Computed values

Crystal & Theory & Shortest C-Mo distance (adsorbate C, surface Mo) [Å] & Shortest H-Mo distance (adsorbate H, surface Mo) [Å] & Longest carbon-carbon bond length in the adsorbate [Å] & Internal C-H bond length of the adsorbate [Å] \\
\hline
cyclo[CH$_{2}$CH$_{2}$CH$_{2}$CH$_{2}$CH$_{2}$CH]* on Mo(321) & rev-vdW-DF2 & 2.25 & 2.05 & 1.54 & 1.17 \\